Q: What does DFT (r2SCAN) give for Ni₃Ga₇ in No. 229?
A: The density ρ is 7.54 g cm⁻³, the ΔE vs. competing phases is 12 meV atom⁻¹, the cohesive energy per atom is 3.69 eV atom⁻¹ and the electronic density of states at the Fermi level N(EF) is 0.21 per eV per atom.

Q: What does DFT (PBEsol) give for Zr₄Fe₆Ge₇ in No. 229?
A: The density ρ is 8.03 g cm⁻³ and the electronic density of states at the Fermi level N(EF) is 0.61 per eV per atom.

Q: What does DFT (r2SCAN) give for LaAgAu in No. 62?
A: The density ρ is 10.17 g cm⁻³, the ΔE vs. competing phases is -15 meV atom⁻¹, the cohesive energy per atom is 4.04 eV atom⁻¹ and the electronic density of states at the Fermi level N(EF) is 0.61 per eV per atom.

Q: What does DFT (r2SCAN) give for YbUTa3Ge4 in P21?
A: The density ρ is 12.31 g cm⁻³, the ΔE vs. competing phases is 7 meV atom⁻¹, the cohesive energy per atom is 5.74 eV atom⁻¹ and the electronic density of states at the Fermi level N(EF) is 0.77 per eV per atom.

Task: estimate the DFT (r2SCAN) result for GdAl3Ge in P3m1.
Answer: density ρ 4.74 g cm⁻³, ΔE vs. competing phases 144 meV atom⁻¹, cohesive energy per atom 4.01 eV atom⁻¹ and electronic density of states at the Fermi level N(EF) 0.22 per eV per atom

Q: What does DFT (PBE) give for SrSc₂Ac₂O₇ in No. 139?
A: The density ρ is 6.84 g cm⁻³, the ΔE vs. competing phases is 40 meV atom⁻¹ and the cohesive energy per atom is 6.58 eV atom⁻¹.

Task: estimate the DFT (PBE) result for Na₂IrSi₃ in No. 194.
Answer: density ρ 5.52 g cm⁻³, ΔE vs. competing phases 42 meV atom⁻¹, cohesive energy per atom 4.10 eV atom⁻¹ and electronic density of states at the Fermi level N(EF) 0.32 per eV per atom

Task: estimate the r2SCAN+rVV10 result for CsAuTiSe₃ in No. 63.
Answer: density ρ 6.50 g cm⁻³, cohesive energy per atom 3.91 eV atom⁻¹ and electronic density of states at the Fermi level N(EF) 0.143 per eV per atom

Q: What does DFT (r2SCAN) give for CuPtO₂ in No. 53?
A: The density ρ is 10.24 g cm⁻³, the ΔE vs. competing phases is -36 meV atom⁻¹ and the cohesive energy per atom is 4.49 eV atom⁻¹.

Task: estimate the DFT (PBE) result for Co₂Ga in No. 194.
Answer: density ρ 8.77 g cm⁻³, ΔE vs. competing phases 136 meV atom⁻¹, cohesive energy per atom 4.26 eV atom⁻¹ and electronic density of states at the Fermi level N(EF) 2.03 per eV per atom

Q: What does r2SCAN+rVV10 give for Rb₂AgAuCl₆ in No. 12?
A: The density ρ is 4.18 g cm⁻³, the ΔE vs. competing phases is -11 meV atom⁻¹ and the cohesive energy per atom is 2.97 eV atom⁻¹.

Q: What does DFT (r2SCAN) give for ScRhGa5 in P4/mmm?
A: The density ρ is 7.01 g cm⁻³, the ΔE vs. competing phases is -13 meV atom⁻¹, the cohesive energy per atom is 3.96 eV atom⁻¹ and the electronic density of states at the Fermi level N(EF) is 0.26 per eV per atom.